Simulation summary

vacant O site in amorphous InGaZnO₄ (270 K/ps quench), sample #5 (168 atoms), Fermi level at the CBM, relative to ½O₂
functional: HSE06 (relaxed in HSE06)
remark: a learned potential made the glass; not checked against measurements; corrected for the glass's own relaxation
formation energy of the energetically most favourable site, charge +2: 2.57 eV